monoclinic HfO₂ [P2₁/c, #14], nearest-neighbor Y_Hf–V_O pair, O site, CN = 3 (Hf), d_avg = 2.08 Å, M = 0 μB (q = -1), 1 μB (q = -2) by HISS (remark: the pair isn't bound at some charges) -> mass-weighted displacement ΔQ between charge states -1 and -2 2.08 amu^½ Å, largest single-atom relaxation between charge states -1 and -2 0.12 Å
4H-SiC [P63mc], Zn on Si's site, on the hexagonal site of Si, net spin 2 μB at charge 0 and 1 μB at charge -1, in a metastable form at charge 0 and -1 by HISS (remark: the spin is unsure) -> mass-weighted displacement ΔQ between charge states 0 and -1 1.13 amu^½ Å, largest single-atom relaxation between charge states 0 and -1 0.11 Å